Computed values

TPSS predicts that the (001) surface plane of KTlCl$_{4}$ (I4$_{1}$/a) (11.3 Å film) has an ionization energy of 7.77 eV.
r2SCAN meta-GGA predicts that the (010) surface plane of SrAgCrTe$_{3}$ (P2$_{1}$/m) (8.4 Å film) has an ionization energy of 4.67 eV.
rVV10 predicts that a sheet of Mn$_{2}$NiO$_{8}$ (P-3) (1 layer) has an ionization energy of 7.83 eV.
r2SCAN meta-GGA predicts that a sheet of Bi$_{3}$InSb$_{2}$Te$_{9}$ (remark: doubtful) has an ionization energy of 5.31 eV.
WC gives the (100) surface plane of Cd$_{6}$S$_{5}$Te (C2) (12.6 Å film) an ionization energy of 5.58 eV.
optB86b-vdW predicts that a sheet of Bi$_{3}$Sb$_{3}$S$_{2}$Te$_{7}$ (P1) (2 layers) (remark: doubtful) has an ionization energy of 4.97 eV.
DFT (PBEsol) gives the (100) surface of Cd2ZnS2Te (Imm2) (4.1 Å film) an ionization energy of 5.49 eV.
r2SCAN meta-GGA predicts that the (100) surface plane of MgLaNO (Pca2$_{1}$) (14.2 Å film) has an ionization energy of 3.46 eV.
MS1 gives the (110) surface plane of chalcopyrite ZnSiSb$_{2}$ (8.5 Å film) an ionization energy of 4.77 eV.
DFT (PBEsol) predicts that the (010) surface plane of Cs$_{2}$K$_{2}$OsO$_{4}$ (C2/m) (12.8 Å film) has an ionization energy of 2.35 eV.
r2SCAN meta-GGA predicts that the (100) surface plane of Pb$_{3}$S$_{2}$Se (P2$_{1}$/m) (14.6 Å film) has an ionization energy of 4.83 eV.
r2SCAN+rVV10 gives the (11-20) surface of RbMgCrF6 (P312) (5.2 Å film) an ionization energy of 6.57 eV.
rev-vdW-DF2 gives a (11-20) film of SrAlSiH (about 8 Å thick) an ionization energy of 4.27 eV.
r2SCAN meta-GGA predicts that the (010) surface plane of CaH$_{2}$F$_{4}$ (Fddd) (5.0 Å film) has an ionization energy of 9.41 eV.
HSE06 hybrid DFT predicts that a sheet of Sb$_{2}$Se$_{3}$ has an ionization energy of 5.37 eV.
rev-vdW-DF2 gives a sheet of ordered W$_{0.5}$Mo$_{0.5}$Te$_{2}$ (Cmm2) (3 layers) an ionization energy of 4.83 eV.
HSE06 hybrid DFT gives the (001) surface plane of BaTiO$_{3}$ (C2/c) (11.9 Å film) an ionization energy of 6.49 eV.
rev-vdW-DF2 predicts that the (100) surface plane of Na$_{2}$CN$_{2}$ (C2/m) (11.8 Å film) has an ionization energy of 4.11 eV.
SG4 predicts that the (100) surface of Ag2GeS2Te (Imm2) (6.2 Å film) has an ionization energy of 5.14 eV.
DFT (PBEsol) predicts that the (100) surface of Na4LiI5 (Immm) (4.4 Å film) has an ionization energy of 5.86 eV.
HLE17 predicts that the (11-20) surface plane of RbAlPH (P6$_{3}$mc) (5.9 Å film) has an ionization energy of 4.26 eV.
DFT (PBEsol) predicts that the (100) surface plane of Cs$_{2}$OsO$_{2}$Cl$_{4}$ (I4/mmm) (3.6 Å film) has an ionization energy of 5.62 eV.
r2SCAN+D3(BJ) gives a sheet of HgTeSe$_{2}$ (C2/m) (2 layers) an ionization energy of 5.06 eV.
PBEsol+D3(BJ) gives the (110) surface plane of CaC$_{4}$O$_{4}$ (I4$_{1}$/amd) (7.3 Å film) an ionization energy of 6.72 eV.